DFT results

At the r2SCAN meta-GGA level, an In atom (bonded to 5 O; 3.99 Å from the defect) at interstitial H (charge +1; as a hydroxyl; nearest metals Zn at 2.2 Å, Zn at 2.4 Å, Zn at 2.7 Å, In at 2.7 Å and In at 2.9 Å) in amorphous InGaZnO₄ (remark: not checked against measurements; a learned potential made the glass; without the cell's charged background, about 0.2 eV higher per unit of positive charge; with the core hole its sign may differ) shows an initial-state In 1s binding-energy shift (relative to its element's mean in the defect-free film) of -0.20 eV and an initial-state In 1s binding-energy shift (relative to the same atom without the defect) of 0.09 eV.